DFT results

rVV10 run on beta-Nb2C, B_C center (site 2 of 2), 1 in 9 finished: density of electronic states g(E) within roughly 0.4 eV on either side of the Fermi level = 0.543 states/eV per atom
vdW-DF run on ordered SnS0.75Se0.5Te0.75 (space group P3m1, trigonal), S_Sn[0] center (site 1 of 4), 36-atom cell finished: density of electronic states g(E) within roughly 0.4 eV on either side of the Fermi level = 0.217 states/eV per atom
r2SCAN meta-GGA run on CsVSe3 (space group C2221), (110) surface, 6.5 Å film finished: electron work function = 3.93 eV
r²SCAN+SOC run on Cu3In(1 0 0) slab (space group I4/mmm, tetragonal), 7.6 Å film finished: electron work function = 4.46 eV
WC run on BaCaSr2Zn2Bi4 (space group Cm) (remark: doubtful: it includes the strain energy of another functional's geometry) finished: mixing energy relative to BaSrZnBi2 and CaSrZnBi2 in the Cmc21 structure = 2.697 meV atom⁻¹
DFT (PBEsol) run on ordered Hf0.5Zr0.5Si2C3 (space group Cm, monoclinic) finished: mean atomic volume = 12.0 Å³/atom
r2SCAN meta-GGA run on TaCo2 (space group Fd-3m), Re substituting for Ta, 1 in 8 (remark: doubtful) finished: total spin moment per cell = 21.6 μ_B
MS-PBEl run on CuAl2-type AgIn2, Sr_In center, 1 in 16 finished: density of electronic states g(E) within roughly 0.4 eV on either side of the Fermi level = 0.368 states/eV per atom
HSE12 run on Ce2N2Se(11-20) slab (space group P-3m1, trigonal), 3.9 Å film finished: electron affinity (EA) = 2.35 eV
r2SCAN meta-GGA run on Ba3GeO (space group I4/mcm, tetragonal) (remark: doubtful: the gap is so narrow that the bands may be inverted) finished: directional harmonic mean hole mass ⟨1/mh*⟩⁻¹ = 0.125 m₀
HSE12s run on VSn2, slab model of the (0001) surface, about 7 Å thick (remark: doubtful) finished: electron work function = 4.19 eV
BLYP run on PtPdSi2 (space group Pmc21, orthorhombic), Ge_Si center (next to 2 Pd, 4 Pt and 2 Si), 25% Ge finished: density of electronic states g(E) within roughly 0.4 eV on either side of the Fermi level = 0.264 states/eV per atom